Computed values

Crystal; Case; Functional; Remark; Free-surface segregation energy from a substitutional site in bulk IrAl (negative if bound), solute on the IrAl fracture surface [eV]
Si-for-Al substitution at the coincidence-site-lattice interface of IrAl(110) with O-terminated α-quartz SiO2(0001); 1 solute per 1.27 nm², 10:6 surface unit cell match, twist angle 0°, SiO2 strain 1.4% and -0.6%; r²SCAN; "not checked against measurements; an idealized interface, with no sites tried inside the SiO2; the partner has distorted; the host has moments that may be an artifact; the conductor would break within itself first; the fracture surfaces are metastable; the bare oxygen-rich face may have a lower form"; -1.87